Calculated properties

Compound, Space group, Method, Result
Ba2GaSbAs, P21/m, r2SCAN+rVV10, energy of formation -1.03 eV/atom
monocalcium phosphate, P-1, r2SCAN meta-GGA, mean electron mass 0.52 m_e
AgBiCl4, C2/c, r2SCAN+rVV10, distance to the next valence band 0.00 eV
Zr2CuAs3, P-4m2, r2SCAN meta-GGA, mean Bader basin volume (Zr) 13.7 Å³; mean Bader basin volume (Cu) 14.5 Å³; mean Bader basin volume (As) 23.0 Å³
YCu6O8Cl, Fm-3m, r2SCAN meta-GGA, energy of formation -1.28 eV/atom
La8Co2C, C2/m, r2SCAN meta-GGA, elastic constant (C44) 6.2 GPa; elastic constant (C55) 17.9 GPa; elastic constant (C66) 7.6 GPa; elastic constant (C15) -10.4 GPa; elastic constant (C25) -6.8 GPa; elastic constant (C35) -2.8 GPa
Pd5Bi2, C2/m, r2SCAN meta-GGA, resistivity times mean free path along worst axis 28.6 ×10⁻¹⁶ Ω m²
Cs2KPuI6, Fm-3m, r2SCAN+rVV10, net moment 0.00 μB/atom